Simulation summary

At the HSE06 level, iron cobalt germanide (Fe3Co4Ge) (space group #123) shows an electronic density of states near the Fermi level (within about 0.2 eV) of 0.131 states/eV per atom, a spin polarisation near the Fermi level of 99.55 %, a VRH shear modulus G of 109.6 GPa, a Young's modulus (Voigt–Reuss–Hill average) of 274.9 GPa, a single-crystal elastic constant C11 of 355.5 GPa and a single-crystal elastic constant C12 of 72.16 GPa.

According to r2SCAN+rVV10, the Zr-V-Mo compound ZrVMo (space group #156) has an electronic density of states near the Fermi level (within about 0.2 eV) of 1.031 states/eV per atom and a Fermi velocity averaged over the Fermi surface of 3.471 10⁵ m/s.

At the r2SCAN level, yttrium lutetium boride (Y3LuB4) (space group #8) (+1.6% biaxial strain in the (001) plane) shows an electronic density of states near the Fermi level (within about 0.2 eV) of 0.586 states/eV per atom, an energy relative to the unstrained structure of 5.959 meV per atom and a ⟨σ_∥⟩ (tension positive) of 3.123 GPa.

According to TPSS, barium lanthanum zirconium oxide (Ba2LaZrO6) (space group #12) has an electronic density of states near the Fermi level (within about 0.2 eV) of 1.074 states/eV per atom.